We ran OFR2 on orthorhombic CoB (cobalt boride) (space group No. 62) and found that its electronic DOS in a window of about ±0.2 eV centered on the Fermi energy is 0.212 states/eV per atom.

When Nb4VRu (space group P4/mmm) is calculated with HSE12s, the electronic DOS in a window of about ±0.2 eV centered on the Fermi energy is 0.744 states/eV per atom.

We ran HSE06 on tetragonal Mg-Ga-Sn compound Mg6GaSn (space group No. 123) and found that its electronic DOS in a window of about ±0.2 eV centered on the Fermi energy is 0.287 states/eV per atom.

When ZrMg2Ga (space group I4/mmm) is calculated with r²SCAN, the electronic DOS in a window of about ±0.2 eV centered on the Fermi energy is 0.875 states/eV per atom and the average v_F is 3.686 10⁵ m/s.

When Cu8Al (space group I4/mmm) is calculated with vdW-DF-cx, the electronic DOS in a window of about ±0.2 eV centered on the Fermi energy is 0.302 states/eV per atom.

We ran PBEsol on orthorhombic ordered LaGe0.5Si0.5 (space group No. 26) and found that its electronic DOS in a window of about ±0.2 eV centered on the Fermi energy is 0.882 states/eV per atom, its G_Hill is 41.43 GPa, its E_VRH is 104.3 GPa, its Poisson's ratio (Voigt–Reuss–Hill average) is 0.258, its aggregate compressional wave velocity V_P is 4.528 km s⁻¹ and its v_t (polycrystal) is 2.584 km s⁻¹.

When hexagonal La2PdCuGe2 (lanthanum palladium copper germanide) (space group No. 187) (at the lattice parameters of La2NiCuGe2) is calculated with HSE06, the electronic DOS in a window of about ±0.2 eV centered on the Fermi energy is 0.289 states/eV per atom.

When tetragonal CaPdRhP2 (calcium palladium rhodium phosphide) (space group No. 119) is calculated with SG4, the electronic DOS in a window of about ±0.2 eV centered on the Fermi energy is 0.495 states/eV per atom.

We ran OFR2 on InZn2 (space group R-3m) and found that its electronic DOS in a window of about ±0.2 eV centered on the Fermi energy is 0.355 states/eV per atom and its average v_F is 11.58 10⁵ m/s.

We ran PBEsol on rhombohedral V2C (vanadium carbide) (space group No. 166) (at the lattice parameters of Mo2C) and found that its electronic DOS in a window of about ±0.2 eV centered on the Fermi energy is 0.984 states/eV per atom, its average v_F is 1.992 10⁵ m/s, its Drude ħω_p (rms average over x, y and z) is 2.648 eV, its in-plane Drude plasma frequency is 2.437 eV, its bare c-axis plasma frequency ω_p,c is 3.026 eV and its direction-averaged ρλ is 14.49 10⁻¹⁶ Ω m².

When orthorhombic Nb-Ir compound NbIr (space group No. 63) is calculated with LDA, the electronic DOS in a window of about ±0.2 eV centered on the Fermi energy is 0.730 states/eV per atom and the average v_F is 4.003 10⁵ m/s.

When tetragonal Pt-Au compound PtAu4 (space group No. 87) (-0.75% (100) biaxial strain) is calculated with PBEsol, the electronic DOS in a window of about ±0.2 eV centered on the Fermi energy is 0.326 states/eV per atom, the strain energy is 0.764 meV per atom and the mean in-plane stress σ_∥ (positive = tensile) is -1.029 GPa.

When tetragonal Zr-Ta-Nb compound ZrTaNb (space group No. 107) is calculated with PBEsol, the electronic DOS in a window of about ±0.2 eV centered on the Fermi energy is 1.403 states/eV per atom, the average v_F is 3.492 10⁵ m/s, the G_Hill is 44.36 GPa, the E_VRH is 120.5 GPa, the elastic tensor component C11 is 222.8 GPa and the elastic tensor component C12 is 106.5 GPa.

When WMo8 (space group I4/mmm) (+1.2% biaxial strain in the (100) plane) is calculated with HSE06, the electronic DOS in a window of about ±0.2 eV centered on the Fermi energy is 0.424 states/eV per atom, the strain energy is 8.247 meV per atom and the mean in-plane stress σ_∥ (positive = tensile) is 7.085 GPa.

When rhombohedral Ta2Mn3Si (tantalum manganese silicide) (space group No. 166) is calculated with WC, the electronic DOS in a window of about ±0.2 eV centered on the Fermi energy is 0.956 states/eV per atom, the spin polarisation in the vicinity of the Fermi level is 50.74 % and the highest spin moment of any atom is 0.990 μ_B.

When cubic LiZnGe (lithium zinc germanide) (space group No. 216) is calculated with vdW-DF3-opt1, the electronic DOS in a window of about ±0.2 eV centered on the Fermi energy is 0.362 states/eV per atom and the average v_F is 10.70 10⁵ m/s.

We ran PBEsol on trigonal Rh-Ni-Cu compound RhNiCu (space group No. 156) and found that its electronic DOS in a window of about ±0.2 eV centered on the Fermi energy is 1.175 states/eV per atom, its average v_F is 3.009 10⁵ m/s, its spin polarisation in the vicinity of the Fermi level is -28.86 %, its G_Hill is 100.3 GPa, its E_VRH is 261.2 GPa and its elastic tensor component C11 is 392.1 GPa.

When orthorhombic ordered PbSi0.5Ge1.5 (space group No. 44) (at the lattice parameters of Sn2SiGe3) is calculated with r²SCAN, the electronic DOS in a window of about ±0.2 eV centered on the Fermi energy is 0.144 states/eV per atom.

We ran LDA on monoclinic MoAs2 (molybdenum arsenide) (space group No. 12) (P = 20 GPa) and found that its electronic DOS in a window of about ±0.2 eV centered on the Fermi energy is 0.290 states/eV per atom.

When rhombohedral Pd-Zn compound Pd2Zn3 (space group No. 166) is calculated with MS-B86bl, the electronic DOS in a window of about ±0.2 eV centered on the Fermi energy is 0.202 states/eV per atom.

We ran LDA on tetragonal Sc4In2N (scandium indium nitride) (space group No. 139) and found that its electronic DOS in a window of about ±0.2 eV centered on the Fermi energy is 0.740 states/eV per atom.

When trigonal SnPtS2Te2 (space group No. 156) is calculated with optB88-vdW, the electronic DOS in a window of about ±0.2 eV centered on the Fermi energy is 0.287 states/eV per atom.

When beta-MoB (space group No. 63) (+0.8% (001) biaxial strain) is calculated with revTPSS, the electronic DOS in a window of about ±0.2 eV centered on the Fermi energy is 0.469 states/eV per atom and the average v_F is 5.727 10⁵ m/s.

When SnTe3 (space group P4/mmm) is calculated with SCAN (remark: doubtful: the k-mesh, or the interpolation on it, may be too coarse), the electronic DOS in a window of about ±0.2 eV centered on the Fermi energy is 0.459 states/eV per atom and the average v_F is 10.51 10⁵ m/s.